Relaxed structures from a DFT study of Si on Ga's site near the interface of amorphous Al2O3 on amorphous InGaZnO4

They can include metastable forms and reference structures, such as a clean host or a free molecule. Learned potentials proposed many of the starting structures, and made any amorphous part.

A periodic cell (Al104Ga39In40O316SiZn40, charge +3), relaxed in HSE06:
540
Lattice="11 11 0 -11 11 0 0 0 25.6374" pbc="T T T"
O -3.407 9.325 0.153
O 7.597 9.419 0.201
O 0.272 9.815 0.22
O 0.257 20.896 0.228
Ga -2.656 3.698 0.296
In 2.592 3.91 0.502
O 5.721 7.142 0.52
In 2.681 15.07 0.453
Zn 6.798 11.136 0.609
Zn 3.379 11.6 0.619
O -5.245 7.195 0.707
Zn -7.422 11.57 0.667
Zn -4.441 10.71 0.851
In 3.627 7.46 1.016
In -1.586 8.914 1.035
Ga -5.26 16.249 0.995
Ga -5.281 5.308 1.105
O -1.999 5.272 1.065
In -7.364 7.589 1.071
O 1.436 7.64 1.072
O 1.444 18.739 1.125
In -1.592 20.076 1.089
In -0.005 6.057 1.16
O -5.187 14.153 1.154
O 5.711 14.191 1.199
O 3.875 5.352 1.252
O -2.063 14.782 1.323
O -1.917 16.215 1.32
O 3.865 16.464 1.303
In 0.092 17.158 1.299
O 3.308 9.863 1.516
O -1.918 2.632 1.633
Zn -0.003 2.829 1.634
O -7.623 9.803 1.579
O 2.74 13.258 1.644
O 0.403 0.898 1.743
O -7.933 13.177 1.663
Zn 1.466 9.546 1.819
Zn -9.512 9.714 1.815
O 0.199 11.812 1.755
Zn 0.58 13.634 1.845
O 0.953 4.402 2.192
O 0.979 15.442 2.161
O 5.782 11.263 2.28
O -5.348 11.193 2.422
O -1.271 7.409 2.521
O -2.189 10.306 2.515
Ga -5.087 13.031 2.521
O -1.313 18.483 2.514
O 8.848 10.482 2.595
Ga 5.897 13.059 2.574
O -4.594 16.579 2.813
O -4.589 5.517 2.878
Zn -2.522 5.717 2.937
O 4.341 7.729 3.009
O -6.675 7.679 3.096
Ga 10.408 11.26 3.148
Zn -2.589 16.865 3.141
Ga -0.682 11.091 3.191
O -3.467 12.753 3.306
In 4.336 9.889 3.37
O 0.469 9.62 3.513
In -6.754 9.827 3.544
Ga -8.066 12.982 3.464
Ga 2.91 13.003 3.497
O 0.45 20.676 3.494
Zn -2.103 2.786 3.559
O 1.081 17.643 3.623
O 1.162 6.664 3.67
O 7.204 12.966 3.844
Zn -2.083 13.815 3.815
O -6.256 13.576 3.873
O 4.641 13.616 3.865
Zn -5.914 15.627 3.938
Ga -0.21 18.937 3.947
Ga 1.433 4.828 3.959
Ga -0.189 7.869 3.958
Zn 5.05 15.622 4.019
Ga 1.381 15.814 3.985
O 2.944 11.308 4.102
Zn 2.97 7.085 4.243
In -3.581 10.797 4.151
O -8.092 11.314 4.17
O 1.52 13.918 4.245
O -1.673 4.493 4.274
In -4.951 7.286 4.312
In 6.033 7.334 4.299
In 7.477 10.864 4.271
O -1.616 15.517 4.321
Zn 2.909 18.046 4.255
O 1.745 2.979 4.402
O 6.071 9.384 4.378
O -0.842 1.421 4.543
O 3.305 5.143 4.543
O -4.975 9.34 4.491
O -0.857 12.351 4.514
O 3.231 16.092 4.557
O -3.077 6.858 5.022
Zn 1.686 10.114 5.046
O -3.065 17.865 4.988
O -8.044 8.759 5.132
O 3.055 8.784 5.122
Zn -9.394 10.132 5.056
O -4.663 15.082 5.403
O -2.198 10.042 5.533
O 6.216 15.145 5.54
Ga -5.359 13.391 5.593
Ga 5.726 13.357 5.556
Zn 0.151 2.901 5.668
O -0.338 8.053 5.736
O 8.818 10.083 5.686
Zn 0.203 13.927 5.743
O -0.329 19.041 5.725
O -4.343 11.927 5.843
O 0.888 4.893 5.862
O 0.922 15.89 5.889
In -2.706 4.966 5.975
O 6.619 11.856 6.023
In -2.729 15.989 6.013
O -5.955 6.761 6.113
O 5.11 6.814 6.138
In 2.792 4.027 6.372
In -1.176 11.503 6.547
In 2.836 15.088 6.459
In -2.304 8.188 6.576
O -6.894 13.285 6.593
O 4.13 13.34 6.578
Zn 0.33 6.515 6.748
O 0.878 10.712 6.726
In 9.831 11.512 6.746
In -2.245 19.22 6.699
O -10.109 10.709 6.763
Zn 0.314 17.506 6.757
In -7.093 8.259 6.931
In 3.933 8.306 6.944
O -1.26 13.595 7.021
O -1.266 2.6 7.079
Zn -8.291 11.905 7.122
Zn 2.772 11.924 7.136
O 1.491 2.534 7.2
O 1.531 13.554 7.219
O -6.785 10.366 7.264
O 4.188 10.395 7.324
Zn -5.314 5.392 7.423
O -1.565 6.283 7.378
O -1.577 17.235 7.381
Zn -5.352 16.46 7.481
O 1.765 7.688 7.628
In -4.597 10.806 7.598
O 1.799 18.63 7.606
O -3.544 4.446 7.807
O -3.928 8.795 7.762
O 7.064 8.781 7.838
In 6.457 10.814 7.778
O -3.604 15.436 7.817
Ga 0.869 20.237 7.912
O 4.027 4.47 7.969
Ga 0.86 9.3 7.952
O -2.559 11.413 8.149
O 4.037 15.501 8.067
O 8.48 11.422 8.396
In -2.906 13.55 8.515
O -0.834 19.87 8.483
O -4.913 12.866 8.604
In 8.085 13.576 8.56
Ga -6.579 13.707 8.571
Ga 4.409 13.71 8.595
O -0.834 9.069 8.676
O 6.076 12.905 8.661
In 0.258 3.048 8.823
In 0.256 14.021 8.849
Zn -2.431 5.555 9.026
O -6.768 8.306 9.018
O 4.233 8.316 9.04
O -7.638 12.136 9.086
O 3.341 12.174 9.123
Zn -2.444 16.497 9.056
Ga -7.072 10.197 9.163
Ga 3.91 10.212 9.209
O -5.042 6.11 9.31
O 5.936 6.112 9.348
O -8.992 9.739 9.331
O -0.017 1.069 9.448
O 2.01 9.767 9.374
O -0.021 12.068 9.497
Zn 2.289 7.577 9.588
In -4.672 8.151 9.626
O -1.559 14.779 9.64
Zn 2.273 18.571 9.59
O -1.53 3.848 9.652
In 6.324 8.149 9.696
O -5.257 10.36 9.753
O 5.699 10.407 9.845
O 1.664 3.936 10.03
In -1.621 10.921 10.003
O 1.668 14.925 10.031
Zn -9.312 11.504 10.075
Zn 1.679 11.514 10.144
Ga -1.01 18.936 10.097
O -2.656 7.101 10.235
Ga -0.982 7.932 10.196
O -2.657 18.06 10.237
Ga 4.726 5.288 10.437
O 0.511 6.941 10.425
In 9.407 11.223 10.443
O -6.486 14.435 10.373
O 4.514 14.427 10.418
Ga 4.716 16.291 10.38
O 0.488 17.948 10.411
Zn -4.843 12.194 10.526
Zn 6.057 12.325 10.586
O -2.903 12.502 10.576
O 7.979 12.73 10.672
O 3.236 6.417 10.795
O 3.233 17.416 10.772
Ga 2.859 3.043 11.186
Ga 2.849 14.05 11.227
O -1.255 20.375 11.287
O -1.245 9.394 11.354
In 1.21 5.355 11.648
In 1.157 16.34 11.624
In -1.836 3.065 11.724
O -8.84 12.43 11.657
O 2.158 12.436 11.714
O -7.602 9.349 11.833
In -1.82 13.829 11.765
O 3.4 9.352 11.867
Zn -3.49 6.372 11.989
Ga -6.764 7.509 11.989
Ga 4.232 7.522 12.012
O -5.09 8.471 11.975
O 5.91 8.48 11.97
Zn -3.43 17.278 11.991
O -5.566 5.928 12.052
O 5.45 5.933 12.085
O -5.744 12.202 12.203
O -0.033 3.704 12.309
O 5.227 12.226 12.291
O -0.054 14.664 12.276
Zn -6.003 10.319 12.412
Zn 4.996 10.336 12.425
O -2.886 15.517 12.405
O -0.916 1.047 12.502
O 2.832 4.241 12.547
O -2.896 4.644 12.471
O 2.802 15.279 12.561
O -0.882 12.059 12.8
Ga 0.887 1.283 12.952
Ga 0.94 12.263 13.066
Ga -1.201 19.928 13.092
Ga -1.208 8.984 13.172
O -2.69 18.757 13.236
O -2.699 7.796 13.265
Ga -8.722 9.105 13.296
Ga 2.288 9.108 13.343
O 0.537 19.279 13.423
Zn 4.343 4.893 13.461
O 3.251 7.348 13.53
O 0.536 8.297 13.458
Zn 4.341 15.904 13.454
O 3.257 18.36 13.517
O 0.592 5.636 13.676
Ga -5.07 13.025 13.661
Ga 5.942 13.046 13.726
O -3.22 13.171 13.745
O 0.518 16.625 13.65
Ga -4.322 8.448 13.801
Ga 6.696 8.445 13.775
O -9.503 10.763 13.819
O 7.806 13.214 13.795
O 1.561 10.756 13.913
O -5.132 14.824 14.034
O 5.869 14.846 14.045
Al 0.056 4.023 14.11
Al -3.27 4.1 14.102
O -4.775 10.193 14.084
O 6.261 10.193 14.085
Al -3.256 15.042 14.061
Al 0.055 14.986 14.067
O 0.841 2.432 14.342
O 0.977 13.503 14.37
O 9.491 9.995 14.551
Al 0.642 7.007 14.688
O -1.502 9.95 14.694
Al 0.628 17.992 14.657
In -1.705 12.075 14.798
In 9.294 12.099 14.785
O -1.573 14.763 14.849
O -1.582 3.854 14.874
O -3.562 5.596 15.092
O 3.138 9.238 15.115
O -7.936 9.25 15.094
O -3.514 16.565 15.051
O -5.284 7.617 15.247
O 5.746 7.599 15.221
Al -7.381 7.522 15.325
Al 3.639 7.512 15.339
O -5.707 12.456 15.343
O 4.125 5.7 15.359
O 5.325 12.459 15.41
O 4.099 16.707 15.376
Al -9.107 10.481 15.548
Al 1.97 10.445 15.647
O -0.799 18.293 15.631
O -0.792 7.241 15.666
Al -4.843 10.945 15.674
Al 6.188 10.935 15.685
O 3.052 3.402 15.791
O 1.979 6.786 15.773
Al -5.168 16.701 15.803
O 1.955 17.776 15.752
Al -5.204 5.696 15.861
O 3.06 14.412 15.883
O 0.674 4.262 16.049
Al -2.363 17.53 16.042
Al -1.198 20.039 16.044
Al 1.383 2.519 16.067
Al 2.449 5.055 16.085
Al -2.36 6.5 16.07
Al 1.411 13.525 16.108
O 0.645 15.274 16.065
Al 2.418 16.051 16.103
Al -1.152 8.97 16.169
O 7.827 11.323 16.24
O -3.214 11.373 16.215
O 8.166 8.285 16.322
O -8.775 11.994 16.288
O 2.245 11.998 16.334
O 0.444 20.736 16.325
O -2.828 8.239 16.395
O 0.523 9.639 16.365
Al -6.405 13.787 16.361
O -0.506 1.881 16.478
O -0.466 12.891 16.541
Al 4.581 13.753 16.454
Al -1.223 3.577 16.682
Al -1.15 14.61 16.657
O -5.474 9.764 16.813
O 5.532 9.757 16.8
O -5.248 15.115 16.762
O 5.712 15.106 16.81
Al -4.506 8.214 16.941
Al 6.503 8.231 16.916
O -2.095 5.158 17.229
O -2.012 16.191 17.194
O -7.079 7.689 17.293
O 3.98 7.662 17.31
O 8.046 13.828 17.251
O -2.896 13.856 17.27
O -4.311 17.393 17.346
O -4.393 6.387 17.403
Al -3.747 4.343 17.637
Al -3.705 15.375 17.577
O -8.275 10.192 17.744
O 2.752 10.164 17.723
Al -6.824 9.329 17.847
Al -3.117 12.192 17.764
Al 7.87 12.173 17.791
O 2.519 5.21 17.86
Al 4.209 9.309 17.866
O -6.704 12.953 17.876
O 2.393 16.233 17.886
O 1.534 2.586 18.041
O 4.27 12.927 17.97
Al 0.974 20.644 18.02
Al 1.028 9.564 18.066
Al -8.36 12.07 18.114
O 1.534 13.58 18.085
Al 2.623 12.04 18.166
Al 2.751 6.872 18.348
Al 2.678 17.902 18.299
O -0.84 9.066 18.447
O 1.289 18.959 18.437
O -0.681 3.523 18.487
O -0.639 14.598 18.521
O -0.86 20.186 18.486
Al -0.124 1.804 18.628
Al 1.144 4.31 18.629
O 1.38 7.936 18.588
Al -0.134 12.784 18.576
O -4.301 8.489 18.729
O 6.738 8.508 18.701
O -4.52 11.55 18.652
O 6.464 11.547 18.682
O -1.706 11.814 18.743
O -10.148 11.222 18.838
O 0.842 11.19 18.79
O 9.3 11.869 18.771
Al 1.151 15.261 18.753
O 0.1 5.745 18.87
Al -3.79 17.814 19.116
Al -1.554 5.049 19.212
Al -3.817 6.777 19.159
Al -1.587 16.068 19.209
O -2.033 17.872 19.243
Al -0.342 18.57 19.19
Al -0.31 7.422 19.263
O -3.514 15.777 19.294
O 0.175 16.781 19.346
O -3.558 4.744 19.353
O -2.076 6.836 19.362
Al -5.886 12.537 19.407
Al 5.074 12.491 19.511
O 4.562 9.345 19.645
O -6.459 9.38 19.648
Al -1.534 10.271 19.578
Al 9.468 10.361 19.652
Al -4.632 9.976 19.771
Al 6.37 9.974 19.806
O -7.607 11.929 19.855
O 3.298 11.852 19.929
O 3.426 17.735 19.898
O 3.498 6.732 19.964
O 1.881 4.258 20.337
O 5.996 6.401 20.349
O 0.46 1.935 20.432
O -5.076 6.39 20.37
O 0.378 12.884 20.409
O -4.998 13.841 20.378
O 1.884 15.13 20.416
O -3.009 10.108 20.473
O 7.987 10.202 20.509
O 5.931 13.81 20.477
Al -6.199 7.76 20.711
Al -10.048 11.226 20.722
Al 0.953 11.177 20.658
Al 4.885 7.764 20.767
O 2.015 9.715 20.797
Al 6.142 15.624 20.788
Al -4.805 15.652 20.765
O -1.214 4.664 20.93
O -8.905 9.823 20.88
Al -7.23 10.537 20.928
O 5.541 11.349 20.932
O -5.385 11.392 20.907
O 0.059 18.79 20.903
O 0.121 7.42 20.991
O -0.562 10.289 21
Al 3.699 10.404 20.986
O -1.384 15.806 20.977
Al 2.918 16.453 21.011
Al 2.991 5.451 21.055
O 10.416 10.441 21.092
Al -0.033 17.036 21.325
O 6.229 8.798 21.449
Al 1.328 2.992 21.455
O -4.862 8.779 21.475
Al 1.156 13.939 21.528
O 4.41 4.532 21.641
Al 1.686 8.126 21.721
Al -4.442 12.75 21.7
O 4.347 15.613 21.68
Al 0.099 5.722 21.788
Al 6.576 12.675 21.814
Al 1.636 19.241 21.764
O -7.439 8.149 22.006
O 3.629 8.363 21.969
O 1.681 17.264 21.971
O 1.876 6.272 22.143
Al -3.379 9.455 22.061
Al 7.588 9.66 22.139
O -2.717 13.16 22.25
O 8.238 13.337 22.245
O -3.821 4.819 22.301
Al -2.077 14.894 22.318
O -3.753 15.715 22.261
Al -2.122 4.163 22.375
O -8.272 13.395 22.425
O 0.963 11.406 22.474
O -10.009 11.489 22.549
O 0.495 3.953 22.636
O 2.58 13.511 22.561
O 0.021 14.633 22.659
Al -0.356 10.074 22.759
O -7.103 10.923 22.763
O 3.766 10.97 22.815
O -1.916 8.898 22.867
Al -6.845 14.301 22.889
Al 4.099 14.345 22.89
Al -0.405 21.281 22.873
O 9.054 9.121 23.001
O 6.998 11.144 23.033
O -0.74 17.219 23.029
O -1.174 5.835 23.081
O -3.889 10.953 23.082
O -5.353 13.315 23.122
O 5.556 13.363 23.13
O 0.806 8.773 23.245
O 5.171 6.592 23.344
Al -8.525 11.838 23.305
Al 2.349 11.901 23.323
O 0.746 19.879 23.291
Al -6.859 7.932 23.626
Al 4.201 7.98 23.579
Al -4.387 16.705 23.625
Al -4.416 5.68 23.721
O -5.896 6.519 23.73
Al -1.686 7.35 23.734
Al -5.613 10.842 23.728
Al 5.309 10.902 23.705
Al -2.564 12.034 23.651
Al -1.626 18.542 23.763
Al 8.641 12.673 23.86
Al -0.08 15.823 23.91
O -1.085 11.199 24.059
O -3.306 18.077 24.143
O -1.686 3.486 24.196
O -3.373 7.058 24.166
O 5.419 9.181 24.207
O 9.975 11.524 24.185
O -1.792 15.185 24.244
Al 0.104 3.888 24.317
O -5.644 9.14 24.265
O -7.021 14.328 24.642
O 2.888 8.035 24.727
O 4.058 14.513 24.657
O 2.825 19.034 24.752
O -4.61 15.562 24.947
Al 1.077 8.307 24.98
O -8.834 11.502 24.968
O 1.867 11.863 24.991
Al 5.694 13.651 25.038
Al -5.275 13.792 25.025
Al 1.051 19.412 25.026
O -4.319 4.555 25.132
Al -4.461 8.087 25.095
Al 6.608 8.172 25.088
O -3.077 13.027 25.057
O 1.016 5.08 25.216
O -0.705 7.579 25.194
O -5.623 11.804 25.247
O 5.089 11.834 25.222
O 7.458 12.936 25.19
O 0.999 16.04 25.226
O 0.575 2.532 25.343
O -0.713 18.614 25.294
Al 0.434 0.72 25.49
Al 0.152 11.607 25.483
O -0.474 13.34 25.549
Si -1.896 14.095 25.451
